Computed values

Formula & Space group & Theory & Remark & Enthalpy of formation [eV per atom] \\
\hline
GeIn3SbS7 & P3m1 & optB86b-vdW & doubtful: it includes the strain energy of another functional's geometry & -0.55 \\
Ti$_2$N$_2$O & Cc & revTPSS & doubtful: it includes the strain energy of another functional's geometry & -1.80 \\
KYHf$_2$O$_6$ & Fm$\bar{3}$m & MACE-MPA-0 (machine-learned potential) & - & -3.21 \\
Sr$_2$SnZrO$_6$ & P4/mmm & DFT (PBE) & doubtful: it includes the strain energy of another functional's geometry & -2.77 \\
Sr$_2$CuO$_2$Br & R$\bar{3}$m & DFT (PBEsol) & - & -2.15 \\
Mn$_3$Co$_3$GaSn & P4mm & DFT (PBEsol) & - & 0.03 \\
InSbSe$_2$Te & R3m & PBE+D3(BJ) & - & -0.34 \\
ordered Ba$_2$NCl$_{0.2}$Br$_{0.8}$ & R$\bar{3}$m & RPBE & doubtful: it includes the strain energy of another functional's geometry & -1.08 \\